DFT results

r2SCAN meta-GGA run on Co4Pd (space group Immm) finished: density = 9.650 g/cm³, mean distance to the nearest neighbour = 2.457 Å, lattice constant a = 2.621 Å, lattice constant b = 3.426 Å, lattice constant c = 13.11 Å, mean distance from the Pd site to its 12 nearest neighbours = 2.624 Å
r2SCAN meta-GGA run on In4BiSb3 (space group No. 215), uniaxially strained by +1.6% along [001] finished: density = 5.921 g/cm³, mean distance to the nearest neighbour = 2.860 Å, shortest distance from Bi to its first shell of neighbours = 2.903 Å, longest distance from Bi to its first shell of neighbours = 2.903 Å, mean transverse strain = -0.560 %
r2SCAN meta-GGA run on Ti3Te (space group No. 221) finished: density = 6.402 g/cm³, mean distance to the nearest neighbour = 2.919 Å, lattice constant a = 4.128 Å, shortest distance from Ti to another atom = 2.919 Å
r2SCAN meta-GGA run on MoNb2Al9 (space group No. 69) finished: density = 4.697 g/cm³, mean distance to the nearest neighbour = 2.687 Å, lattice constant a = 5.399 Å, lattice constant b = 8.485 Å, lattice constant c = 16.19 Å, mean distance from the Mo site to its 12 nearest neighbours = 2.797 Å
r2SCAN meta-GGA run on CdGa2Se4 (space group No. 111) finished: density = 5.169 g/cm³, mean distance to the nearest neighbour = 2.464 Å, lattice constant a = 5.508 Å, lattice constant c = 6.011 Å, mean distance from the Se site to its 3 nearest neighbours = 2.502 Å [lab value: CdGa2Se4 (defect chalcopyrite, I-4): density 5.32 g/cm³]
r2SCAN meta-GGA run on Hg4ZnS4Se (space group No. 160) finished: density = 7.044 g/cm³, mean distance to the nearest neighbour = 2.500 Å, lattice constant a = 4.148 Å, lattice constant c = 51.01 Å, mean distance from the Hg site to its 4 nearest neighbours = 2.566 Å
HSE06 hybrid DFT run on K3P (space group P63/mmc) finished: density = 1.743 g/cm³, mean distance to the nearest neighbour = 3.303 Å, lattice constant a = 5.691 Å, lattice constant c = 10.07 Å, mean distance from the K site to its first shell of neighbours = 3.613 Å [lab value: a = 5.691, c = 10.05 Å (Na3As type)]
r2SCAN meta-GGA run on Ti2S (space group P-3m1) finished: density = 4.380 g/cm³, mean distance to the nearest neighbour = 2.418 Å, lattice constant a = 3.287 Å, lattice constant c = 5.178 Å, mean distance from the Ti site to its 3 nearest neighbours = 2.418 Å [lab value: Ti2S (Pnnm): density 4.6 g/cm³]
HSE06 hybrid DFT run on NaAlS2 (space group No. 15) finished: density = 2.088 g/cm³, mean distance to the nearest neighbour = 2.396 Å, lattice constant a = 8.394 Å, lattice constant b = 9.069 Å, lattice constant c = 5.930 Å, β of the conventional cell = 126.5 °
r2SCAN meta-GGA run on In3GaSb4 (space group No. 38) finished: density = 5.563 g/cm³, mean distance to the nearest neighbour = 2.753 Å, lattice constant a = 4.562 Å, lattice constant b = 9.134 Å, lattice constant c = 12.91 Å, mean distance from the Sb site to its 4 nearest neighbours = 2.796 Å
DFT (PBEsol) run on Fe3CoNi (space group No. 63) finished: density = 8.671 g/cm³, mean distance to the nearest neighbour = 2.397 Å, lattice constant a = 3.892 Å, lattice constant b = 19.21 Å, lattice constant c = 2.921 Å, mean distance from Co to its 8 nearest neighbours = 2.411 Å
r2SCAN meta-GGA run on Sr2Ag (space group No. 139) finished: density = 4.158 g/cm³, mean distance to the nearest neighbour = 3.378 Å, lattice constant a = 3.960 Å, lattice constant c = 14.42 Å, mean distance from the Sr site to its 9 nearest neighbours = 3.682 Å